Calculated properties

compound & symmetry & system & theory & wavenumber of the lowest-lying optical phonon at the Brillouin zone centre (negative if imaginary) [cm-1] \\
\hline
LiIrSe2 & R-3m & -1.5% biaxial strain in the (11-20) plane & r2SCAN meta-GGA & 95.64 \\